First-principles data

At the r2SCAN level, Hᵢ-O_As in zincblende GaAs in F4̄3m, cubic (charge 0, atom: As with 4 Ga at 2.43 to 2.44 Å, 3.3 Å from the defect) shows a QTAIM atomic charge of As in the ground state of -0.68 e and a change in As Bader charge relative to the perfect crystal of -0.01 e.